Calculated properties

Formula & Space group & System & Functional & Mn displacement from the ideal lattice site [angstrom] \\
\hline
4H-SiC & P63mc & Mn on C's site, 4H polytype, quasi-cubic (k) C site, charge +2, 3 unpaired electrons, Mn relaxed off the site, like an interstitial beside a vacancy & r²SCAN & 1.43 \\